TPSS predicts that Pb2TiSnO6 [P4/mmm] has a harmonic average of the effective mass of holes over crystal directions of 0.519 mₑ.
GGA-PBEsol gives HfRhGe [P-62m] ((0001) biaxial strain, ε∥ = +2%, ε⊥ = 0) (remark: doubtful) a strain energy of 15.33 meV/atom.
r2SCAN+SOC gives SnPb3SSe2Te [Pmm2] (remark: doubtful: it includes the strain energy of another functional's geometry) an enthalpy of formation of -0.50 eV per atom.
GGA-PBE gives Li4Cl3Br [C2/m] (+1.2% biaxial strain in the (010) plane) an electron effective mass of 0.40 mₑ.
r²SCAN gives ZrGeSi2O8 [C2] an enthalpy of formation of -2.80 eV per atom.
r²SCAN predicts that HfZr2TiN4 [P2/m] ((001) biaxial strain, ε∥ = +3.6%, ε⊥ = 0) has a mean nearest-neighbor separation of 2.284 angstrom, a shortest N–neighbor distance in the first coordination shell of 2.268 angstrom and a distance from N to its farthest first-shell neighbor of 2.333 angstrom.
SCAN predicts that SnSb2Se2Te2 [R-3m] ((0001) plane strained biaxially by +0.8%) has an average DOS within approximately ±0.2 eV of the Fermi level of 0.303 states/eV per atom.
GGA-PBEsol predicts that TaNbRu2 [P4/mmm] ((001) plane strained biaxially by +2.25%) has a length of lattice vector a of 3.099 angstrom, a c of 6.598 angstrom, a density ρ of 12.47 g cm⁻³, a mean nearest-neighbor separation of 2.712 angstrom, a shortest Ta–neighbor distance in the first coordination shell of 2.679 angstrom and a distance from Ta to its farthest first-shell neighbor of 2.679 angstrom.
HSE06@PBE predicts that cubic lanthanum gallate (under 4 GPa) has a calculated minimum direct band gap of 5.337 eV. In the lab, LaGaO3 (orthorhombic perovskite, Pnma) at ambient pressure shows a band gap of 4.4 eV.
GGA-PBEsol predicts that cadmium sulfide [P63mc] (remark: doubtful) has a static dielectric constant ε0 of 9.8. As measured, CdS (hexagonal, P63mc) has a static permittivity of 10 (at 1 MHz).
GFN1-xTB (tight binding) predicts that WMoSSe3 [P3m1] (uniaxially strained by +1.6% along [11-20], zero transverse strain) has a strain energy of 2.305 meV/atom and a uniaxial normal stress (compression negative) of 2.403 GPa.
PET-OMat-S (machine-learned potential) predicts that HfZrS4 [P21/m] has a V/N of 20.3 Å³ per atom.
PET-OMat-S (machine-learned potential) predicts that RuNiSi2 [P21] ((100) plane strained biaxially by +1.6%) has a strain energy of 6.508 meV/atom and an average in-plane normal stress (+ tensile, − compressive) of 5.113 GPa.
DFT-LDA gives GePbCSn [R3m] a V/N of 23.4 Å³ per atom.
GGA-PBEsol predicts that rhombohedral antimony [R-3m] ((0001) plane strained biaxially by -1.2%) has a calculated bandgap of 0.00 eV. In the lab, unstrained Sb (amorphous) shows a band gap of 0.1 eV.
GGA-PBE gives Ti2RuFeO6 [R3] (remark: doubtful) an average DOS within approximately ±0.2 eV of the Fermi level of 0.526 states/eV per atom.
DFT-LDA predicts that Hf3WO8 [P1] has a calculated bandgap of 0.00 eV.
LAK gives Zr2Si3C4Ge [P3m1] an average DOS within approximately ±0.2 eV of the Fermi level of 0.139 states/eV per atom.
GGA-PBE predicts that PdCrO2 delafossite (under +3.6% shear between [0001] and [1-100]) (remark: not the ground state) has a mean nearest-neighbor separation of 1.993 angstrom, a shortest Cr–neighbor distance in the first coordination shell of 1.981 angstrom and a distance from Cr to its farthest first-shell neighbor of 1.989 angstrom.
GGA-PBEsol predicts that Li2HSCl [Imma] has a bulk modulus B0 of 14 GPa.
GGA-PBE gives DyCrB2 [Imma] a V/N of 13.3 Å³ per atom.
HSE gives Zn2SSe [P3m1] a calculated bandgap of 2.44 eV.
DFT-LDA predicts that ScB7N8 [Cm] has a calculated bandgap of 0.94 eV.
r²SCAN predicts that TiGe [P63/mmc] (initialized in the wurtzite phase) has an average DOS within approximately ±0.2 eV of the Fermi level of 0.264 states/eV per atom, a Fermi velocity averaged over the Fermi surface of 3.075 10⁵ m/s and a structural energy difference relative to the P63/mmc form of 1.68 meV/atom.